Zr [P63/mmc], Zn_Zr
functional: DFT (r2SCAN)
atomic magnetic moment of zinc: 0 μ_B
V_rel: -10.5 Å3
d_min(Zn-Zr): 3.11 Å

Ti [P63/mmc], substitutional Zn solute on the Ti site at the (0001) deformation fault (I2)
functional: DFT (r2SCAN)
remark: this method probably overstates the magnetism
μ(Zn) at the nearest site to the fault plane: 0.00 μ_B